r2SCAN meta-GGA run on V_As near the HfO2/GaAs(110) interface, 3.1 Å into the GaAs from interface 1, the upper (110) face of GaAs against HfO2, at a site bonded to 4 Ga (remark: one site in one model; a metastable level in HSE06; the defect moves or rebonds away from this site; not converged with the cell's size; the same calculation in HSE06 missed its lab check) finished: E_t − E_v (-2/-3), GaAs = 0.55 eV